First-principles data

| formula | symmetry | case | method | remark | result | experiment |
|---|---|---|---|---|---|---|
| ScZrNi2 | Amm2 | - | DFT (PBEsol) | - | DOS within ~0.2 eV of EF 0.715 states/eV per atom; average band velocity magnitude at EF 3.204 10⁵ m/s; polycrystalline shear modulus in the Voigt-Reuss-Hill approximation 36.08 GPa; Young's modulus (Voigt–Reuss–Hill average) 98.87 GPa; intraband plasma frequency ωp (isotropic average) 3.776 eV; direction-averaged ρλ 13.23 10⁻¹⁶ Ω m² | - |
| LiCaZn4Ga2Al2 | C222 | - | DFT (PBEsol) | - | compression modulus 61 GPa | - |
| La2NiC2 | I4/mmm | - | HSE12 | - | DOS within ~0.2 eV of EF 0.519 states/eV per atom | - |
| V7Cu | Im-3m | - | hybrid DFT (HSE06) | - | computed VBM–CBM gap 0.00 eV | - |
| Zr3C2 | R-3c | - | hybrid DFT (HSE06) | - | computed VBM–CBM gap 0.00 eV | - |
| HfTiZrNi4Sb4 | I-4 | - | DFT (PBEsol) | - | formation energy -0.63 eV per atom | - |
| WNi3 | P6_3/mmc | - | hybrid DFT (HSE06) | without LO-TO splitting | highest phonon wavenumber at q = 0 (without LO–TO splitting) 277 cm⁻¹ | - |
| MgZnO2 | Pmmn | +3% biaxial strain in the (100) plane | LAK | - | computed VBM–CBM gap 3.12 eV | Mg0.5Zn0.5O (alloy): band gap = 4.5 eV (film, metastable solid solution) |
| ordered ZnSe0.2Te0.8 | I-4 | - | DFT (r2SCAN) | - | a-axis lattice constant 9.524 angstrom; lattice parameter c 6.023 angstrom; mass density 5.570 g/cm3; mean nearest-neighbour distance 2.557 angstrom | - |
| Lu2GaAl2N5 | I-4m2 | - | PET-OMAD-S+D3(BJ) (machine-learned potential) | - | polycrystalline shear modulus in the Voigt-Reuss-Hill approximation 53.76 GPa; Young's modulus (Voigt–Reuss–Hill average) 145.4 GPa; C11 282.9 GPa; C12 77.23 GPa; C13 140.6 GPa; C33 199.3 GPa | - |
| LiMg2AlSe4 | I-4 | - | DFT (PBEsol) | - | C33 56.55 GPa; C44 22.04 GPa; Voigt-Reuss-Hill Poisson ratio ν_VRH 0.335; longitudinal wave velocity of the polycrystalline aggregate 4.400 km/s; transverse wave speed cT in a polycrystalline solid 2.191 km/s; θD from elastic constants 252.4 K | - |
| BaCrSO | P2_1/m | - | DFT (PBEsol) | - | net spin moment 0.00 μ_B/atom | - |
| TiNi5 | Cmmm | under uniaxial strain of -3% in the [001] direction | DFT (LDA) | - | V/N 10.5 Å³/atom | - |
| Ga6N3PAs2 | P31m | - | hybrid DFT (HSE06) | - | V/N 16.3 Å³/atom | - |
| Ga2SbS4 | I4/m | +1.6% biaxial strain in the (001) plane | LAK | doubtful: a missing or small moment may come from starting with too little spin, or none | DOS within ~0.2 eV of EF 0.689 states/eV per atom | - |
| Cr2In | I4/mmm | - | GAM | - | V/N 14.6 Å³/atom | - |